DFT results

Formula  Space group  Method  Result
Rh3Mg2La3  P6_3/mcm, #193  r2SCAN  nearest-neighbour La–Rh distance 2.80 Å; nearest-neighbour Mg–Rh distance 2.97 Å
ZnCu3Pd2  C2/m, #12  r2SCAN  resistivity–mean free path product along the worst axis 15.0 ×10⁻¹⁶ Ω m²